DFT results

crystal	symmetry	system	method	remark	result
zinc-blende InAs	F-43m	Sn on In's site, with the pure elements as reservoirs	r2SCAN+rVV10 with HSE06 band edges	not checked against measurements	defect formation energy at mid-gap 0.24 eV; q minimizing the formation energy E<sub>f</sub>(q) at E<sub>F</sub> = E<sub>g</sub>/2 above the VBM 1 e
SiH<sub>2</sub>N(C(CH<sub>3</sub>)(NCH<sub>3</sub>))(CH<sub>3</sub>)* → Me-amd* + SiH<sub>2</sub>* on the Co/Si-terminated CoSi(100) surface	-	Me-amd: N,N'-dimethylacetamidinate	harmonic transition-state theory on r2SCAN+rVV10//rev-vdW-DF2	the same calculation in rev-vdW-DF2 missed its lab check on barriers; the slab's lower magnetic state isn't used	base-10 logarithm of the forward reaction rate constant in s⁻¹ at 200 °C 13.0; base-10 logarithm of the forward reaction rate constant in s⁻¹ at 300 °C 13.0; base-10 logarithm of the forward reaction rate constant in s⁻¹ at 400 °C 13.0; base-10 logarithm of the per-site reverse rate constant in s⁻¹ at 300 °C and unit coverages 9.1
the gas-phase reaction Sc(N(CH3)2)3 → ScH(N(CH3)2)2 + CH3NCH2	-	-	r2SCAN+rVV10//PBE0-D3(BJ)	the same calculation in ωB97M-V missed its lab check on main-group barriers; the saddle lies below the separated products	single-step activation enthalpy at 298 K 104.0 kJ/mol
a 4-atom Cu cluster on monolayer MoSe2	-	lowest form found, unreacted with the surface	DFT (PBEsol)	the same calculation in r2SCAN+rVV10 missed its lab check	binding energy per atom relative to isolated adatoms (positive = bound) 0.69 eV; detachment energy of one atom to an isolated adatom 1.08 eV; formation energy per atom relative to the bulk metal 1.76 eV; cohesive energy per atom of the adsorbed cluster, including its bonding to the surface, vs. free atoms (positive = bound) 2.32 eV; reaction energy for dissociation into adsorbed fragments of 2 and 2 atoms 1.31 eV
Sr-site-substituted SrTiO<sub>3</sub> in the perovskite structure (4 Ca per 8 f.u.)	-	single SQS, (001) film under +1% biaxial strain, space group Pm, pseudocubic axes a ≤ b	DFT-LDA	the same calculation in PBEsol on the r2SCAN+rVV10 structure missed its lab check; for one orientation of the dopants	clamped-ion permittivity ε<sub>∞</sub>,a 5.63; relative permittivity at optical frequencies for E ∥ b 5.97; high-frequency dielectric constant along c 6.11
SiCl<sub>3</sub>CH<sub>3</sub>(ads) on CoSi<sub>2</sub>(111) with Si termination	-	-	rev-vdW-DF2	this method missed its lab check on binding energies	harmonic free energy of adsorption at 10 Pa and 200 °C 0.80 eV; harmonic free energy of adsorption at 10 Pa and 300 °C 1.03 eV; harmonic free energy of adsorption at 10 Pa and 400 °C 1.27 eV
neutral Si–N hydrolysis of Si(NHSiH<sub>3</sub>)<sub>2</sub>(NH<sub>2</sub>)-NHSiH<sub>3</sub> (Si3N4 cluster model) in water	-	pure water, 3 explicit water molecules added, via the associative pathway	PBE0-D3(BJ)/SMD//B3LYP-D4	this method missed its lab check	relative Gibbs energy of the pre-reactive complex (25 °C, separated reactants as zero) 5.3 kJ/mol; Gibbs free energy of the first transition state (Si-O bond formation) relative to the separated reactants at 25 °C 80.5 kJ/mol; free energy of intermediate 1 (adduct) at 25 °C with respect to the separated reactants 3.9 kJ/mol; ΔG(separated reactants → TS2) at 25 °C with 2 H transfers in TS2 44.8 kJ/mol; Gibbs energy ΔG of the 2nd intermediate (addition complex) relative to the infinitely separated reactants at 25 °C 24.2 kJ/mol; Gibbs energy ΔG of the post-reactive complex relative to the reactants at infinite separation (25 °C) -25.1 kJ/mol
XeF<sub>2</sub> adsorbed on the clean, buckled-dimer Ge(100)-p(2×2) surface	-	coverage 0.78 per nm², reacted: split into Xe (unbound) and 2 × F (on Ge), 2 Xe-F bonds opened	r2SCAN+rVV10	this method missed its lab check	reactive chemisorption energy, gas-phase reference (negative = exothermic) -6.26 eV
perovskite SrTiO3 with 1 Sc for Ti and 1 Nb for Ti in 4 formula units	-	lowest arrangement found, stress-free, space group P1, pseudocubic axes a ≤ b ≤ c, single domain at 0 K and fixed strain	DFT-LDA	the same calculation in r2SCAN+rVV10 missed its lab check; functionals disagree on how polar it is; the cell is polar, so this may be a frozen ferroelectric's response; omits the quantum motion that keeps real SrTiO3 non-polar	large-signal ε<sub>r</sub> (E ∥ c, ±1 MV/cm) 98.7; induced polarization at 1 MV/cm in the stiffer direction along the c axis 8.08 μC/cm²; stored energy density U for a 1 MV/cm field in the less polarizable sense of the c axis 3.76 J/cm³; induced polarization at 1 MV/cm in the softer direction along the c axis 9.23 μC/cm²; volumetric energy density stored on charging to 1 MV/cm along c with the softer bias polarity 3.64 J/cm³
wurtzite Al0.75Sc0.25N with La on 16.7% of the cation sites	-	(0001) film at +2% biaxial strain, one quasi-random Al28Sc12La8N48 cell, single domain	r2SCAN meta-GGA	not checked against measurements	piezoelectric modulus e<sub>33</sub> 2.45 C/m²; piezoelectric modulus e<sub>31</sub> -0.53 C/m²; piezoelectric modulus e<sub>15</sub> -0.38 C/m²; effective piezoelectric stress coefficient e<sub>31</sub>,f of a clamped film -1.96 C/m²
orthorhombic molybdenum mononitride (MoN)	Pnma, orthorhombic	H hopping between interstitial positions, without tunneling correction, parallel to [010] (fastest direction), H<sub>2</sub> pressure of 1 bar, dilute-solution approximation, ignoring compound precipitation	r2SCAN+rVV10 + harmonic transition-state theory on rescaled r2SCAN geometries and vibrations	not checked against measurements; the defect's cell may have distorted, which slightly raises its energy	log10 P (permeability in atoms/m/s, T = 100 °C) -15.7; log10 P (permeability in atoms/m/s, T = 400 °C) 0.0; log10 P (permeability in atoms/m/s, T = 800 °C) 7.2
the reaction cyclo[CH2CH2CH2CH2CH2CH2CH2CH]* → cyclo[CH2CH2CH2CH2CH2CH2CHCH]* + H* on Si-terminated PtSi(011) (axes b < a < c)	-	-	rev-vdW-DF2	-	carbon-hydrogen distance in the activated complex (bond being broken) 1.89 Å; imaginary frequency of the transition state (magnitude, rigid slab) 517 cm^-1; net charge on the adsorbate at the saddle point (Bader partitioning) -0.71 e; E<sub>ZPE</sub>(TS) − E<sub>ZPE</sub>(IS) -0.19 eV